Within r2SCAN+rVV10, BaTiS3 in P6_3mc is found to have a ρ of 4.07 g/cm^3, an energy relative to competing phases of 6 meV per atom and a cohesive energy E_c of 5.25 eV/atom.
Within DFT-r2SCAN, LiPd2Al in I4/mmm is found to have a ρ of 7.65 g/cm^3, an energy relative to competing phases of -42 meV per atom, a cohesive energy E_c of 4.15 eV/atom and a density of states at the Fermi energy of 0.27 per eV per atom.
Within DFT-r2SCAN, La2UO6 in Immm is found to have a ρ of 7.99 g/cm^3 and a cohesive energy E_c of 7.05 eV/atom.
Within DFT-r2SCAN, LaRh3Be2 in P6/mmm is found to have a ρ of 8.79 g/cm^3, an energy relative to competing phases of -3 meV per atom, a cohesive energy E_c of 5.34 eV/atom and a density of states at the Fermi energy of 0.42 per eV per atom.
Cu2GaAlTe4 in I-42m was studied in DFT-r2SCAN, where its ρ equals 5.57 g/cm^3, its energy relative to competing phases equals 9 meV per atom and its cohesive energy E_c equals 3.29 eV/atom.
RbCdF3 in Pm-3m was studied in r2SCAN+rVV10, where its ρ equals 5.00 g/cm^3, its energy relative to competing phases equals -12 meV per atom and its cohesive energy E_c equals 3.71 eV/atom. Experiment gives RbCdF3 (Pm-3m) a density of 4.971 g/cm³ (perovskite (cubic), 298 K, X-ray).
MgNi2Sb in Fm-3m was studied in DFT-r2SCAN, where its ρ equals 7.67 g/cm^3, its energy relative to competing phases equals 127 meV per atom, its cohesive energy E_c equals 3.59 eV/atom and its density of states at the Fermi energy equals 0.39 per eV per atom.
TiBi in P6_3/mmc was studied in DFT-r2SCAN, where its ρ equals 8.90 g/cm^3, its energy relative to competing phases equals 22 meV per atom, its cohesive energy E_c equals 3.70 eV/atom and its density of states at the Fermi energy equals 0.72 per eV per atom.
Within DFT-r2SCAN, NbB2 in P63/mmc is found to have a ρ of 6.03 g/cm^3, an energy relative to competing phases of 496 meV per atom, a cohesive energy E_c of 6.53 eV/atom and a density of states at the Fermi energy of 0.48 per eV per atom. When NbB2 (hexagonal, P6/mmm) is measured, the cohesive energy is 7.05 eV per atom (atomization energy from thermochemical data at 298 K). When NbB2 (ε, hexagonal, P6/mmm) is measured, the density is 7 g/cm³ (theoretical density).
Within DFT-PBEsol, Hf2Zr2CN3 in R-3m is found to have a ρ of 10.42 g/cm^3 and a density of states at the Fermi energy of 0.28 per eV per atom.
Na2SiO3 in Cmc2_1 was studied in DFT-r2SCAN, where its ρ equals 2.65 g/cm^3, its energy relative to competing phases equals -52 meV per atom and its cohesive energy E_c equals 5.11 eV/atom. When it is measured, the density is 2.614 g/cm³.
Within DFT-PBEsol, TiP-type ZrAs is found to have a ρ of 6.95 g/cm^3 and a density of states at the Fermi energy of 0.31 per eV per atom.
Ac2IrHg in R3m was studied in DFT-r2SCAN, where its ρ equals 10.74 g/cm^3, its cohesive energy E_c equals 4.17 eV/atom and its density of states at the Fermi energy equals 0.74 per eV per atom.
Cs2CuAuS3 in Pmma was studied in DFT-r2SCAN, where its ρ equals 3.94 g/cm^3 and its cohesive energy E_c equals 3.26 eV/atom.
Ca2Cu2I in P-6m2 was studied in DFT-PBE, where its ρ equals 4.20 g/cm^3, its energy relative to competing phases equals 7 meV per atom, its cohesive energy E_c equals 3.03 eV/atom and its density of states at the Fermi energy equals 0.45 per eV per atom.
AgScO2 in P6_3/mmc was studied in r2SCAN+rVV10, where its ρ equals 5.63 g/cm^3, its energy relative to competing phases equals -24 meV per atom and its cohesive energy E_c equals 5.80 eV/atom.
Rb2HfF6 in Fm-3m was studied in DFT-r2SCAN, where its ρ equals 4.52 g/cm^3, its energy relative to competing phases equals 51 meV per atom and its cohesive energy E_c equals 5.11 eV/atom.
Within DFT-r2SCAN, BaPoF6 in R-3 is found to have a ρ of 6.20 g/cm^3, an energy relative to competing phases of 57 meV per atom and a cohesive energy E_c of 4.24 eV/atom.
CaHfRh2 in Fm-3m was studied in DFT-r2SCAN, where its ρ equals 9.87 g/cm^3, its energy relative to competing phases equals 133 meV per atom, its cohesive energy E_c equals 5.47 eV/atom and its density of states at the Fermi energy equals 0.33 per eV per atom.
Within rev-vdW-DF2, NaOH·H2O in Pc is found to have a ρ of 1.57 g/cm^3. In experiments on NaOH(H2O)1 (orthorhombic, Pbca), the density is 1.72 g/cm³.
Within DFT-r2SCAN, Ca2Pt2Be in Immm is found to have a ρ of 8.15 g/cm^3, an energy relative to competing phases of 15 meV per atom, a cohesive energy E_c of 4.75 eV/atom and a density of states at the Fermi energy of 0.41 per eV per atom.
Ca2MoN3 in P-1 was studied in r2SCAN+rVV10, where its ρ equals 4.05 g/cm^3, its energy relative to competing phases equals 74 meV per atom and its cohesive energy E_c equals 5.28 eV/atom.
hexagonal Cd(OH)2 was studied in r2SCAN+rVV10, where its ρ equals 5.02 g/cm^3 and its energy relative to competing phases equals -20 meV per atom. When Cd(OH)2 (P-3m1) is measured, the density is 4.79 g/cm³ (hexagonal).
Tl2ZnI4 in I-42m was studied in r2SCAN+rVV10, where its ρ equals 6.30 g/cm^3, its energy relative to competing phases equals 9 meV per atom and its cohesive energy E_c equals 2.44 eV/atom.
Within DFT-r2SCAN, Cs2Au in I4/mmm is found to have a ρ of 4.29 g/cm^3, an energy relative to competing phases of 9 meV per atom, a cohesive energy E_c of 1.84 eV/atom and a density of states at the Fermi energy of 0.60 per eV per atom.
NaAuS2 in Amm2 was studied in DFT-r2SCAN, where its ρ equals 5.08 g/cm^3, its energy relative to competing phases equals 67 meV per atom and its cohesive energy E_c equals 3.16 eV/atom.
TiGeTe6 in C2/m was studied in r2SCAN+rVV10, where its ρ equals 6.18 g/cm^3, its energy relative to competing phases equals -13 meV per atom and its cohesive energy E_c equals 3.34 eV/atom. In experiments on TiGeTe6 (monoclinic), the density is 6.39 g/cm³ (single crystal, 113 K, X-ray density).
Within optB86b-vdW, In4AlF7 in I-4 is found to have a ρ of 4.20 g/cm^3.
TaSe4 in Cccm was studied in DFT-r2SCAN, where its ρ equals 6.21 g/cm^3, its energy relative to competing phases equals 65 meV per atom, its cohesive energy E_c equals 4.15 eV/atom and its density of states at the Fermi energy equals 0.32 per eV per atom.
Within DFT-r2SCAN, α-Na2MgPb is found to have a ρ of 4.05 g/cm^3, a cohesive energy E_c of 1.92 eV/atom and a density of states at the Fermi energy of 0.016 per eV per atom.
HgV2O6 in C2/m was studied in DFT-r2SCAN, where its ρ equals 5.53 g/cm^3, its energy relative to competing phases equals -18 meV per atom and its cohesive energy E_c equals 5.04 eV/atom.
Within r2SCAN+U, Li3NiMnO5 in C2/m is found to have a ρ of 4.30 g/cm^3 and an energy relative to competing phases of 17 meV per atom.